Simulation summary

| Crystal | Symmetry | System | Method | Remark | Result |
|---|---|---|---|---|---|
| Ru (ruthenium) | - | Sn–vacancy pair (Sn_{Ru}–Vac_{Ru}), minimum-energy geometry along the jump path | RPBE | a rival form or path lies close; the same calculation in PBEsol missed its lab check | lowest principal value of the elastic dipole (positive if it expands the crystal) 2.1 eV; middle principal value of the elastic dipole (positive if it expands the crystal) 2.5 eV; highest principal value of the elastic dipole (positive if it expands the crystal) 8.0 eV |
| amorphous Ga2O3 | - | O atom (bonded to 3 Ga at 1.86 to 1.94 Å) (the higher in coupling of 2 such), defect-free, quenched sample 4 | HSE06 on r²SCAN geometries | such values missed their lab check; a learned potential made the glass | quadrupole coupling C_Q of ¹⁷O 6.76 MHz |
| amorphous In-Ga-Zn oxide (In:Ga:Zn = 1:3:2) | - | 11 O atoms (those within 4 Å of the defect) at an O vacancy (charge 0; the missing O was bonded to 2 Ga and 1 Zn; nearest metals Ga at 1.5 Å, Ga at 1.8 Å, Zn at 2.7 Å, Ga at 3.4 Å and Zn at 3.5 Å) | r²SCAN | not checked against measurements; a learned potential made the glass | mean initial-state O 1s binding-energy shift (relative to the same atoms without the defect) 0.15 eV |
| H2_ads + F_ads -> HF_ads + H_ads on TiN(100) (mixed N/Ti-terminated) | - | - | optB88-vdW//rev-vdW-DF2 | the same calculation in rev-vdW-DF2 missed its lab check; freeing the products takes more than this barrier; DFT didn't follow the whole path; a reactant or product has no intact minimum | activation barrier from the separately adsorbed reactants 1.54 eV |
| cluster of 3 Sn atoms on a MoS2 monolayer | - | lowest total energy among the structures sampled, no cluster-surface reaction | rev-vdW-DF2 | the same calculation in r2SCAN+rVV10 missed its lab check | binding energy per atom against isolated adatoms (positive if bound) 1.13 eV; energy to detach one atom as an isolated adatom 1.73 eV |
| low-density non-crystalline InGaZnO4 (mass density 4.75 g/cm³) | - | Zn atom (bonded to 3 O at 1.80 to 1.97 Å), quenched structure 6, no defects | HSE06 on r²SCAN geometries | such values missed their lab check; a learned potential made the glass | quadrupole coupling C_Q of ⁶⁷Zn 53.0 MHz |
| NH2-terminated α-cristobalite SiO2(101) (4.9 NH2/nm²) | - | C atom (in C9H24HfN3; bonded to 3 H and C; one of 3 alike) of the adsorbed product of the step N-H* + Hf(NEtMe)4 → N-Hf(NEtMe)3* + HNEtMe, areal coverage of 0.61 per square nanometer | HSE06 ΔSCF on r²SCAN+rVV10 geometries | its lab check passed, but had no case like this; one of several forms of this termination; the surface is metastable, as it has a lower form; the product may have lower forms | core-level C 1s binding energy (from the vacuum level of the adsorbate-free surface, calibrated to one measured line) 289.00 eV |
| a free-standing (110) film of 5 cation layers cut from tetragonal (P42/nmc) HfO2 | - | indexed on a 3.6 × 3.6 × 5.2 Å cell, bare, held to its symmetry | HSE06 on r²SCAN+rVV10 geometries | not checked against measurements | energy of the crystal that it was cut from relative to the bulk monoclinic (P21/c) phase 154.7 meV per cation |
| methyl-terminated OSG (SiCOH) with Me/Si = 1.0 (Si22C22O33H66 cell) | - | one HF molecule, at one supercell's bottleneck, with a closest H–O contact of 1.57 Å and its centre 0.51 Å from the nearest atom of the empty host | r²SCAN+rVV10 | the glass is a bond-switching model; a lower path may be missing | length of the hop over the barrier 3.9 Å; largest net move of an atom of the glass in the hop over the barrier 1.1 Å; barrier of that single hop from its shallower side (at coarser settings) 0.12 eV; barrier of that single hop from its deeper side (at coarser settings) 0.33 eV |
| intermediate in the aqueous cleavage of the Ge-H bond of Ge(SiH3)(OH)2-H (a cluster model of SiGe) by HF2⁻ | - | 3 further explicit waters, etchant at 1 mol/L, associative path; at this point: adduct | ωB97M-V/SMD//B3LYP-D4 | - | Ge-H Wiberg bond order (bond to the leaving group) 0.91; intrinsic atomic orbital charge on the central Ge 1.01 e; intrinsic atomic orbital charge on the leaving H -0.11 e; Ge-F Wiberg bond order (new bond) 0.27 |
| fluorinated m-ZrO2(-111) with 18.0 F/nm² | - | ligand transfer F* + AlCl(CH3)2 → Cl* + AlF(CH3)2, which hands Cl to a top Zr atom (originally bonded to 5 F and 3 O), periodic surface cell, 1.33 nm² in area | transition-state theory on HSE06-D3(BJ)//r²SCAN+rVV10 | r2SCAN+rVV10 missed its lab check on barriers; a higher saddle may lie on the way; the barrier may be largely the molecule's release from another site; the products lie above the transition state; the starting site has a lower form; the surface is metastable, as it has a lower form | log10 of the rate constant of crossing the barrier in s⁻¹ (from the adsorbed state, 150 °C) 2.7; log10 of the rate constant of crossing the barrier in s⁻¹ (from the adsorbed state, 250 °C) 4.7; log10 of the rate constant of crossing the barrier in s⁻¹ (from the adsorbed state, 350 °C) 6.0 |
| Mo(110), with half a layer of O in threefold hollows (2×1) | - | C atom (in C2H6N; bonded to 3 H and N; one of 2 alike) of the adsorbed product of the step SiMe3(NMe2) → SiMe3* + NMe2*, coverage 0.89 per nm² | RPBE ΔSCF on r²SCAN+rVV10 geometries | its lab check passed, but had no case like this; the product may have lower forms | core-level C 1s binding energy (from the Fermi level, calibrated to one measured line) 285.16 eV |
| NiSi2 (nickel disilicide) | No. 225 | Si self-interstitial (Si_{i}) | RPBE | the same calculation in r2SCAN missed its lab check on diffusion in compounds; its lowest form is Si on Ni's site plus Ni interstitial; which defect holds an off-stoichiometry is unsure | activation energy of diffusion, formation plus migration (stoichiometric crystal at 300 °C) 3.85 eV |
| (01-12) surface of InF3 | - | reaction In(acac)3* → In vacancy + In(acac)3(g) at a top In atom (originally bonded to 6 F), periodic surface cell, 1.17 nm² in area | ωB97M-V//r²SCAN+rVV10 | not checked against measurements; a state may be metastable; crowded by its periodic images | desorption energy of the etch product 2.82 eV |
| parallel bilayer of H-WTe2 on H-MoTe2 in AbA CaC stacking | - | registry given bottom first, anions in caps, strained to a shared lattice constant a | optB86b-vdW | not checked against measurements | electrostatic potential step (vacuum above minus below) 98.3 mV; interlayer shear mode of rigid layers 15.3 cm-1; interlayer breathing mode of rigid layers 23.3 cm-1 |
| a-SiBCN containing 8 at.% H (Si28B24N54C8H10 cell) | - | reaction Si-N + H2 → Si-H + H-N of one molecule with one Si-N bond, for a single typical 1.77 Å bond, target Si 4-fold coordinated by N, leaving N attached to 1 B and 2 Si at 110° and 130° to the bond | transition-state theory on r²SCAN+rVV10 | not checked against measurements; the glass is a bond-switching model; the highest of 2 saddles; the attacked bond doesn't fully break; no tunnelling or back reaction | log10 of the prefactor in s⁻¹ (including the zero-point term, 25 °C) 7.6; log10 of the prefactor in s⁻¹ (including the zero-point term, 400 °C) 9.0; log10 of the prefactor in s⁻¹ (including the zero-point term, 900 °C) 9.2 |